Computed values

[PBE] tetragonal CuPt2Ta (space group I4/mmm), element: Ta: principal EFG component V_zz at Ta = -3.45 10²¹ V/m², asymmetry parameter of the electric field gradient at the tantalum site = 0.00, ¹⁸¹Ta quadrupolar coupling constant C_Q = 264.44 MHz, frequency of the uppermost line in the ¹⁸¹Ta NQR spectrum = 56.66 MHz
[PBEsol] tetragonal SnTeTi (space group P4/nmm): net magnetic moment μ = 0.0 μ_B/atom
[r2SCAN+rVV10] beta-Al2TiO5 (space group Cmcm): net magnetic moment μ = 0.0 μ_B/atom
[r2SCAN] CaPd2H2 (space group P6/mmm): ρ = 6.43 g/cm3, crystal binding energy relative to isolated atoms = 3.43 eV/atom, DOS at E_F = 0.234 per eV per atom